Calculated properties

r2SCAN meta-GGA run on Pt8NiPd in No. 83, (001)-plane biaxial strain: -0.8% finished: V/N = 14.8 Å³/atom
PET-OMat-S (machine-learned potential) run on Pd2CuIn in No. 123 finished: V/N = 15.7 Å³/atom
rigid-ion Morse (force field) run on MgZnO2 in Cmmm, +0.5% biaxial strain in the (001) plane finished: V/N = 12.4 Å³/atom
DFT-LDA run on Mg2YNi2 in No. 139 finished: V/N = 17.2 Å³/atom